{"compound": "Cd₅OS₄", "space_group": "I-4", "system": "(100) surface plane", "method": "r²SCAN+rVV10", "surface energy per unit area [J m-2]": 0.79}
{"compound": "ZrCo₂Si₂", "space_group": "I4/mmm", "system": "(103) surface plane, NM calculation", "method": "DFT-r2SCAN", "surface energy per unit area [J m-2]": 2.18}
{"compound": "Ti₆Mn₅Al", "space_group": "Immm", "system": "(101) surface plane", "method": "DFT-r2SCAN", "surface energy per unit area [J m-2]": 1.89}
{"compound": "Mn3Fe9Rh", "space_group": "P1", "system": "(011) surface", "method": "DFT-r2SCAN", "surface energy per unit area [J m-2]": 2.47}
{"compound": "rock-salt CdTe", "system": "(221) surface plane", "method": "r²SCAN+rVV10", "remark": "perhaps lowered by a distortion", "surface energy per unit area [J m-2]": 0.47}
{"compound": "Ti₃Cd₃O", "space_group": "Fd-3m", "system": "(311) surface plane", "method": "DFT-PBEsol", "surface energy per unit area [J m-2]": 1.08}
{"compound": "CaCo₂Si₂", "space_group": "I4/mmm", "system": "(105) surface plane, NM calculation", "method": "r²SCAN+rVV10", "surface energy per unit area [J m-2]": 1.85}
{"compound": "CaPd₂Cu₃", "space_group": "P6/mmm", "system": "(10-10) surface plane", "method": "DFT-r2SCAN", "surface energy per unit area [J m-2]": 1.37}
{"compound": "Li₂Sn₂Se₃", "space_group": "C2/m", "system": "(40-1) surface plane", "method": "r²SCAN+rVV10", "surface energy per unit area [J m-2]": 0.39}
{"compound": "D022 TaGa₃", "system": "(101) surface plane", "method": "DFT-r2SCAN", "surface energy per unit area [J m-2]": 1.35}
{"compound": "Ti₂VPt₅", "space_group": "Ibam", "system": "(021) surface plane", "method": "DFT-r2SCAN", "surface energy per unit area [J m-2]": 1.94}
{"compound": "ZrCu₂Al₅", "space_group": "I4/mmm", "system": "(112) surface plane", "method": "DFT-r2SCAN", "surface energy per unit area [J m-2]": 1.44}
{"compound": "Ho2IrGa3", "space_group": "Cm", "system": "(001) surface", "method": "DFT-r2SCAN", "surface energy per unit area [J m-2]": 1.27}
{"compound": "NdSmTe3", "space_group": "Pnma", "system": "(001) surface", "method": "r²SCAN+rVV10", "surface energy per unit area [J m-2]": 0.72}
{"compound": "Y₆Bi₁₇CoO₃₆", "space_group": "P1", "system": "(120) surface plane", "method": "DFT-r2SCAN", "remark": "perhaps lowered by a distortion", "surface energy per unit area [J m-2]": 0.42}
{"compound": "Na₂BSO₄F₃", "space_group": "P-1", "system": "(101) surface plane", "method": "r²SCAN+rVV10", "surface energy per unit area [J m-2]": 0.37}
{"compound": "Hf₄ON", "space_group": "P2₁/c", "system": "(21-1) surface plane", "method": "DFT-r2SCAN", "surface energy per unit area [J m-2]": 2.18}
{"compound": "WTe₁₆Se₇O₅₆", "space_group": "Cm", "system": "(22-1) surface plane", "method": "r²SCAN+rVV10", "surface energy per unit area [J m-2]": 0.46}
{"compound": "Cu2ZnSnS4", "space_group": "I-4", "system": "(101) surface", "method": "DFT-r2SCAN", "surface energy per unit area [J m-2]": 0.51}
{"compound": "MgCu2-type ScAl₂", "system": "(331) surface plane", "method": "DFT-r2SCAN", "surface energy per unit area [J m-2]": 1.55}
{"compound": "Mg₂FeAlTi₂(PO₄)₆", "space_group": "R3", "system": "(2-1-16) surface plane", "method": "r²SCAN+U", "remark": "may be polar", "surface energy per unit area [J m-2]": 0.87}
{"compound": "WCo₇", "space_group": "P-6m2", "system": "(20-21) surface plane", "method": "DFT-r2SCAN", "surface energy per unit area [J m-2]": 2.63}
{"compound": "Hf₃GaC", "space_group": "Cmcm", "system": "(001) surface plane", "method": "DFT-r2SCAN", "surface energy per unit area [J m-2]": 2.23}
{"compound": "CrGa₁₅Bi₈P₈", "space_group": "C2", "system": "(201) surface plane", "method": "r²SCAN+rVV10", "surface energy per unit area [J m-2]": 0.72}
{"compound": "Sr₃SiO₅", "space_group": "P4/ncc", "system": "(100) surface plane", "method": "DFT-r2SCAN", "surface energy per unit area [J m-2]": 1.03}
{"compound": "Ca₃Ga₂Ge₃", "space_group": "Pnma", "system": "(100) surface plane", "method": "DFT-r2SCAN", "surface energy per unit area [J m-2]": 0.71}
{"compound": "ReCo₇Pd₂₄", "space_group": "Pm-3m", "system": "(100) surface plane", "method": "DFT-r2SCAN", "surface energy per unit area [J m-2]": 1.75}
{"compound": "Sc₃SiN₂", "space_group": "P6₃/mmc", "system": "(10-10) surface plane", "method": "DFT-PBEsol", "surface energy per unit area [J m-2]": 1.46}
{"compound": "TaCo₂B₂", "space_group": "I4/mmm", "system": "(116) surface plane, NM calculation", "method": "DFT-r2SCAN", "surface energy per unit area [J m-2]": 3.29}
{"compound": "CuAu-type NbIr", "system": "(201) surface plane", "method": "r²SCAN+rVV10", "surface energy per unit area [J m-2]": 3.11}
{"compound": "HfZn8Si7Sb16", "space_group": "I-4", "system": "(105) surface", "method": "DFT-r2SCAN", "surface energy per unit area [J m-2]": 0.62}
{"compound": "GeIr2O6", "space_group": "C2/m", "system": "(11-1) surface", "method": "r²SCAN+rVV10", "surface energy per unit area [J m-2]": 1.77}